| Formula | Symmetry | System | Functional | Remark | Result |
|---|---|---|---|---|---|
| orthorhombic STeW | Imm2 | two-dimensional crystal, 2 layers | HSE06+D3(BJ) | - | CBM depth below vacuum 3.63 eV |
| hexagonal caesium auride oxide (Cs<sub>3</sub>AuO) | P6<sub>3</sub>/mmc | N substitutional on O (NO), 1 in 6 | hybrid DFT (HSE06) | - | theoretical maximum gap around the Fermi energy 1.342 eV; theoretical HOMO-LUMO energy gap ΔE<sub>HL</sub> 1.342 eV; total spin magnetic moment of the cell 1 μ_B; highest spin magnetic moment among all atomic sites 0.941 μ_B |
| monoclinic PtSe<sub>8</sub>Sn<sub>2</sub>Zr | C2 | two-dimensional crystal, 2 layers | DFT (r2SCAN) | - | electron effective mass m* 0.83 mₑ |
| triclinic silver(II) hexafluoroantimonate (AgSb<sub>2</sub>F<sub>12</sub>) | P-1 | two-dimensional crystal, 1 layer | r2SCAN+D3(BJ) | - | mean NN distance 1.912 Å; distance between the outermost atomic planes 7.524 Å; a-axis lattice constant 5.061 Å; lattice parameter b 5.431 Å |
| CaNbPd6 | P4/mmm | neutral Pd vacancy (next to 4 Nb and 8 Pd), 32-atom cell, from the pure elements | DFT (r2SCAN) | - | defect formation enthalpy ΔH<sub>f</sub> 1.88 eV |
| In4AlN5 | Cm | (010) surface, 3.4 Å film | HISS | doubtful: the cells may differ in a second way, such as a distortion that only some of them made, so their differences needn't come from the stated change | E<sub>vac</sub> − E<sub>VBM</sub> 6.01 eV |
| tetragonal copper iron tin sulphide (Cu<sub>2</sub>FeSnS<sub>4</sub>) | I-42m | (1 0 0) surface, 10.8 Å film | DFT (LDA) | not the ground state | density of states within about 0.2 eV of the Fermi energy 0.557 states/eV per atom; electron spin polarization in an energy window around E<sub>F</sub> -10.55 %; highest spin magnetic moment among all atomic sites 2.755 μ_B |
| monoclinic In<sub>2</sub>O<sub>5</sub>Sr<sub>2</sub>(1 0 0) surface | C2/m | 4.8 Å film | HSE06+BSE | - | E<sub>b</sub>^exc of the direct-exciton ground state 1.114 eV; excitation energy of the lowest-lying bright excitonic state 1.709 eV |